Computed values

harmonic transition-state theory on r2SCAN+rVV10//rev-vdW-DF2 predicts that NH3(ads) → NH2(ads) + H(ads) on Mo(110) at a F precoverage of 10.7 nm⁻² (in-plane cell area 1.12 nm²) (remark: the same calculation in rev-vdW-DF2 missed its lab check on clean surfaces' barriers; the layer has a lower arrangement that the search missed; the barrier may be too high, as the path starts above the reactants' lowest state) has a 200 °C forward rate constant, log10(k/s⁻¹) of 3.5, a 300 °C forward rate constant, log10(k/s⁻¹) of 5.0, a 400 °C forward rate constant, log10(k/s⁻¹) of 6.2 and a log10 of the backward rate constant in site⁻¹ s⁻¹ at 300 °C and unit coverages of -0.1.